DFT results

Calculations on the (211) surface of RaPd2P4 (I4/mmm) with RPBE yield an adsorption energy of whole H2S in RPBE of -0.23 eV. With RPBE, we obtain for the AgHg₅Pd₆(001) surface (P2/m, No. 10) an adsorption energy of whole H2S in RPBE of -0.11 eV. Calculations on the Ge₂LuNi(105) surface (Immm, No. 71) with RPBE yield an adsorption energy of whole H2S in RPBE of -0.39 eV.